Computed values

- Ag₂BaGeS₄(100)/La₂O₂S(0001) interface: r2SCAN+rVV10 W_sep 0.584 J m⁻², minimum atom–atom distance between film and substrate 2.30 Å, dipole potential step across the interface 1.18 eV
- TaB₂(101̄2)/BAs(100) interface: r2SCAN+rVV10 (remark: this method failed a lab check: work of separation) W_sep 2.50 J m⁻²
- Fm-3m LaS(100) on P21/m Ir4Si5(001): r2SCAN+rVV10 W_sep 1.86 J m⁻², minimum atom–atom distance between film and substrate 2.79 Å, ΔΦ (LaS relative to Ir₄Si₅) -2.35 eV
- KCl(100)/HfPdSn(100) interface: r2SCAN+rVV10 W_sep 0.642 J m⁻², minimum atom–atom distance between film and substrate 2.77 Å, dipole potential step across the interface -2.51 eV
- P63/mmc TaS2(0001) on Fm-3m ThGe(100): r2SCAN+rVV10 W_sep 1.38 J m⁻², minimum atom–atom distance between film and substrate 2.48 Å, ΔΦ (TaS₂ relative to ThGe) 2.27 eV
- Na₂S(111)/Sm₂O₂Se(011̄1) interface, fit 2: r2SCAN+rVV10 W_sep 0.332 J m⁻², minimum atom–atom distance between film and substrate 2.35 Å, dipole potential step across the interface -0.922 eV
- GaAs(110)/Ga₂Se₃(010) interface: r2SCAN+rVV10 W_sep 1.25 J m⁻², minimum atom–atom distance between film and substrate 2.40 Å, dipole potential step across the interface 0.389 eV
- Fm-3m NdSe(100) on R-3m CuCrO2(1-102): r2SCAN+rVV10 (remark: this method failed a lab check: work of separation) W_sep 1.40 J m⁻²
- Ti(101̄0)/La₂Pd₂O₅(110) interface: r2SCAN+rVV10 (remark: this method failed a lab check: work of separation) W_sep 5.47 J m⁻²
- I4/mmm Gd2BiO2(001) on Fm-3m LiF(100): r2SCAN+rVV10 (remark: this method failed a lab check: work of separation) W_sep 0.222 J m⁻²
- Fm-3m NaI(100) on F-43m Li2AgSb(110): r2SCAN+rVV10 W_sep 0.390 J m⁻², minimum atom–atom distance between film and substrate 2.80 Å, dipole potential step across the interface -1.45 eV
- YGa₂(101̄1)/orthorhombic CaSnO₃(001) interface: r2SCAN+rVV10 (remark: this method failed a lab check: work of separation) W_sep 2.07 J m⁻²
- Fm-3m NaI(110) on P42/mnm GeO2(110), fit 2: r2SCAN+rVV10 W_sep 0.848 J m⁻², minimum atom–atom distance between film and substrate 2.18 Å, dipole potential step across the interface -1.26 eV
- SrHfO₃(010)/BaSnO₃(100) interface: r2SCAN+rVV10 W_sep 3.12 J m⁻², minimum atom–atom distance between film and substrate 2.02 Å, dipole potential step across the interface -1.46 eV
- TiSe₂(0001)/YZn(110) interface: r2SCAN+rVV10 W_sep 1.88 J m⁻², minimum atom–atom distance between film and substrate 2.55 Å, ΔΦ (TiSe₂ relative to YZn) 1.76 eV
- hexagonal Co(101̄0)/Re(101̄1) interface, fit 3: r2SCAN+rVV10 W_sep 5.45 J m⁻², minimum atom–atom distance between film and substrate 2.42 Å, ΔΦ (Co relative to Re) -0.288 eV